1. amorphous In-Ga oxide (In:Ga = 2:1), In atom (bonded to 5 O and 1 H; to 6 O without the defect; 2.02 Å from the defect) at an O vacancy holding one H (charge +1; as H on metal; the missing O was bonded to 2 In and 2 Ga; nearest metals Ga at 2.0 Å, In at 2.0 Å, In at 2.2 Å, Ga at 2.5 Å and Ga at 3.7 Å): DFT-r2SCAN (remark: such values missed their lab check, which had only other elements; a learned potential made the glass) quadrupole coupling constant C_Q of ¹¹⁵In -115 MHz, quadrupolar asymmetry 0.75